Simulation summary

Crystal & Space group & Case & Method & Remark & Result & expt. \\
\hline
chalcopyrite Ga0.5Al0.5As & - & - & HSEsol & - & net magnetization 0.00 Bohr magnetons per atom & - \\
Gd2O3 (gadolinium oxide) & P-1 & - & HSE06 hybrid DFT & - & calculated VBM–CBM gap 5.36 eV & Gd2O3 (Ia-3): band gap = 5.6 eV \\
ordered Mg0.25Hg0.25Cd0.5S & I-42m & - & r2SCAN meta-GGA & - & net magnetization 0.00 Bohr magnetons per atom & - \\
ZrSc4P5 & P63/mmc & pair: Sc Zr & PET-MAD, in a cluster expansion on structures that the potential relaxed and DFT didn't & or higher & temperature at which the structure becomes fully disordered in a cluster expansion trained on machine-learning potential energies 4000 K & - \\
K6AlO3 & P-1 & wavelength: 633, thickness: 10 & DFT (PBEsol) & - & CIE b* 74; chroma C* 78; solar absorption efficiency of a flat surface 46 %; daylight transmittance at a film thickness of 10 nm 95 %; energy width of the hyperbolic regime 0.00 eV; reflectance difference between polarizations at 633 nm 30 points & - \\
TaCs3Sb8 & C2 & - & r2SCAN+rVV10 & - & net magnetization 0.00 Bohr magnetons per atom & - \\
Ga4CuSc & I4/mmm & - & DFT (PBEsol) & - & incompressibility 92 GPa & - \\
ScNa4As & I4/mmm & (114) slab & r2SCAN meta-GGA & - & surface formation energy 0.35 J/m2 & - \\
Ba2HfO4 & I4/mmm & - & r2SCAN meta-GGA & without LO-TO splitting & highest-frequency Γ mode without LO–TO splitting 544 cm-1 & - \\
KAu11Ga20 & P-3m1 & - & r2SCAN+rVV10 & - & shear modulus μ 15 GPa; Young's modulus (Y) 42 GPa & - \\
Al3Zr3N & Fd-3m & - & r2SCAN meta-GGA & - & net magnetization 0.00 Bohr magnetons per atom & - \\
CaPtO2 & C2/m & - & HSE06 hybrid DFT & - & calculated VBM–CBM gap 3.18 eV & - \\
Ca2ZnSb2 & Pm & - & r2SCAN meta-GGA & - & calculated density 4.65 g/cm3; energy above the convex hull of competing phases 6 meV per atom; cohesive energy of the solid 3.10 eV/atom; DOS at the Fermi level 0.04 per eV per atom & - \\
SnInAg5 & C2/c & (310) slab & r2SCAN meta-GGA & - & surface formation energy 0.76 J/m2 & - \\
GaLiGe2Si5As2 & P3m1 & - & r2SCAN+rVV10 & - & calculated density 3.63 g/cm3; energy above the convex hull of competing phases 112 meV per atom; cohesive energy of the solid 4.00 eV/atom & - \\
WNb3 & Fm-3m & - & r2SCAN meta-GGA & - & incompressibility 208 GPa & - \\